DFT results

With r²SCAN+U+rVV10, we obtain for CdI2-type vanadium(II) iodide a vibrational Helmholtz free energy at 50 K of 21 meV per atom, a vibrational Helmholtz free energy at 100 K of 15 meV per atom, a vibrational Helmholtz free energy at 200 K of -12 meV per atom, a vibrational Helmholtz free energy at 298 K of -50 meV per atom, a vibrational Helmholtz free energy at 600 K of -211 meV per atom and a vibrational Helmholtz free energy at 1000 K of -485 meV per atom.
With r²SCAN with spin–orbit coupling, we obtain for electrons in GaTaO4 [Cmmm] a S (900 K, doping 1e+18 cm⁻³) of -627 uV/K, a S (900 K, doping 1e+19 cm⁻³) of -430 uV/K, a S (900 K, doping 1e+20 cm⁻³) of -242 uV/K and a S (900 K, doping 1e+21 cm⁻³) of -110 uV/K.
With r²SCAN+rVV10, we obtain for trigonal ordered Mg0.8Cd0.2Se [P3m1, No. 156] a phonon cutoff frequency of 338 cm^-1, a highest LO phonon frequency at Γ of 338 cm^-1, a centroid of the phonon DOS of 178 cm^-1, a Debye temperature θD from the average phonon frequency of 341 K, a largest gap in the vibrational density of states (VDOS) of 61 cm^-1 and a zero-point energy of 33.1 meV per atom.
With HSE06, we obtain for monoclinic DyMoO4F [P2_1/c, No. 14] a high-frequency relative permittivity of 3.34, an index of refraction (n) of 1.83, a linear birefringence of 0.046, a sub-gap reflectivity R of 0.086 and an electronic polarizability volume of 10.2 Å³ per formula unit.
Calculations on trigonal MgSnTeO6 [P321, No. 150] (600 K) with r2SCAN yield a median phonon MFP for thermal transport of 28 nm, a median group velocity of heat-carrying phonons of 3.3 km s⁻¹ and a median relaxation time τ of the heat carriers of 7.9 ps.
Calculations on conduction-band electrons in rhombohedral ditin trioxide [R-3, No. 148] with r²SCAN with spin–orbit coupling yield a S (300 K, doping 1e+18 cm⁻³) of -692 uV/K, a S (300 K, doping 1e+19 cm⁻³) of -494 uV/K, a S (300 K, doping 1e+20 cm⁻³) of -298 uV/K and a S (300 K, doping 1e+21 cm⁻³) of -117 uV/K.
Calculations on conduction-band electrons in monoclinic As2Te5 [C2/m, No. 12] with HSE06 with spin–orbit coupling yield a maximum power factor divided by relaxation time at 300 K of 6.8 ×10¹⁰ W/(m K² s), a maximum power factor divided by relaxation time at 600 K of 20 ×10¹⁰ W/(m K² s) and a maximum power factor divided by relaxation time at 900 K of 35 ×10¹⁰ W/(m K² s).
With r2SCAN, we obtain for triclinic Ba2CrN3 [P-1, No. 2] a N rms displacement from equilibrium along a, ⟨u_a²⟩^(1/2), at 298 K of 0.110 angstrom, an rms displacement of N along the b axis at 298 K of 0.103 angstrom and an rms vibrational amplitude of nitrogen in the c direction at 298 K of 0.094 angstrom.
With r2SCAN, we obtain for Mg6Ni16Si7 [Fm-3m] (remark: without LO-TO splitting) a highest phonon wavenumber at q = 0 (without LO–TO splitting) of 435 cm^-1.
With r2SCAN, we obtain for orthorhombic CuTaS3 [Pnma, No. 62] (600 K) a third-order anharmonic force in classically sampled thermal configurations as a percent of the harmonic force of 25, a percent of heat-carrying phonon scattering due to four-phonon processes of 10 and a wave-like tunneling share of κL in percent of 4.
Calculations on tetragonal Al2GeTe [I-42d, No. 122] (600 K) with r²SCAN+rVV10 yield an ω at 50% κph accumulation of 43 cm^-1 and an ω at 90% κph accumulation of 94 cm^-1.
Calculations on MgCuP [Pnma] with r2SCAN yield an a-axis thermal pressure coefficient at 300 K of 5.4 MPa/K, a thermal pressure slope ∂Pth/∂T along b at 300 K of 5.1 MPa/K and a c-axis thermal pressure coefficient at 300 K of 5.1 MPa/K.
With r²SCAN+rVV10, we obtain for orthorhombic Ba2MgBiAs [Cmc2_1, No. 36] (300 K) a frequency at which the normalised accumulated lattice thermal conductivity for 100 nm crystallites reaches 50% of 43 cm^-1 and a frequency at which the normalised accumulated lattice thermal conductivity for 100 nm crystallites reaches 90% of 97 cm^-1.
Calculations on monoclinic Sb3AsTe6 [P2_1/m, No. 11] with HSE06 with spin–orbit coupling yield a ni at 300 K of 8.8e+16 per cm³, a ni at 600 K of 4e+18 per cm³ and a ni at 900 K of 1.9e+19 per cm³.
Calculations on TiSe3 [P21/m] (at 300 K) with r²SCAN+rVV10 yield a κL ∥ a (within one 100 nm grain) of 2.3 W/mK, a lattice thermal conductivity κL of an individual 100 nm crystallite along the b axis of 5.3 W/mK and a c-axis lattice thermal conductivity of a single 100 nm grain of 0.46 W/mK.
With r2SCAN, we obtain for scheelite-type lithium ytterbium tetrafluoride a vibrational Helmholtz free energy at 50 K of 53 meV per atom, a vibrational Helmholtz free energy at 100 K of 52 meV per atom, a vibrational Helmholtz free energy at 200 K of 41 meV per atom, a vibrational Helmholtz free energy at 298 K of 22 meV per atom, a vibrational Helmholtz free energy at 600 K of -75 meV per atom and a vibrational Helmholtz free energy at 1000 K of -261 meV per atom.